Computed values

Crystal & System & Functional & Remark & Shortest adsorbate–surface Cl–La distance [Å] & Longest adsorbate–surface Cl–La bond [Å] & Vertical distance above the highest heavy atom of the adsorbate-free surface [Å] \\
\hline
bare hexagonal La2O3(0001) & Cl atom (bonded to 2 La of the surface) of reacted SiHCl3 (split into Cl2HSi (on La and O) and Cl (on La)), coverage 0.83 per nm² & r2SCAN+rVV10 & other products may be lower & 2.97 & 3.00 & 1.7 \\